First-principles data

Task: estimate the DFT-r2SCAN result for Ta<sub>3</sub>Nb<sub>7</sub> [C2/m] (biaxially strained by +1% in the (010) plane, cell otherwise fixed).
Answer: density of states within about 0.2 eV of the Fermi energy 1.390 states/eV per atom, total energy per atom referenced to zero strain 4.400 meV per atom and mean in-plane stress (negative in compression) 3.740 GPa

Q: What does DFT (LDA) give for CrCu<sub>3</sub> [Pmmn] (remark: not the ground state)?
A: The density of states within about 0.2 eV of the Fermi energy is 0.732 states/eV per atom, the spin polarisation near the Fermi level is 30.44 % and the maximum local spin moment is 2.916 Bohr magnetons.